crystal & case & method & remark & decades of uptake selectivity, Ru(0001) over hydroxylated Si$_{3}$N$_{4}$, at 150 °C & decades of uptake selectivity, Ru(0001) over hydroxylated Si$_{3}$N$_{4}$, at 250 °C & decades of uptake selectivity, Ru(0001) over hydroxylated Si$_{3}$N$_{4}$, at 350 °C \\
\hline
clean Ru(0001) versus OH/NH-terminated β-Si$_{3}$N$_{4}$(0001) (6.0 and 6.0 nm⁻², respectively) & initial uptake of bis(2,4-dimethylpentadienyl)ruthenium with no inhibitor, precursor partial pressure 10 Pa & transition-state theory on rev-vdW-DF2//r2SCAN+rVV10 (no better than guessing on published processes) & this method missed its lab check on sticking probabilities; first steps on ideal surfaces, not a film's selectivity; the slab has a lower form; this approach missed its lab check on selectivity; uptake on Ru(0001) may be too high; uptake on hydroxylated Si3N4 may be too low & 9.7 & 8.2 & 7.6 \\